DFT results

BaLi2SiS4 [I-42m, No. 121] by r²SCAN → energy of formation -1.60 eV/atom
AgTe5 [Cmcm, No. 63] by r²SCAN → energy of formation 0.01 eV/atom
AsS5Br [P1, No. 1] by r²SCAN+rVV10 → density 2.81 g/cm³, energy above competing phases 31 meV/atom, cohesive energy 2.95 eV/atom
Rh7Y4As6 [Im-3m, No. 229] by r²SCAN → bulk modulus 148 GPa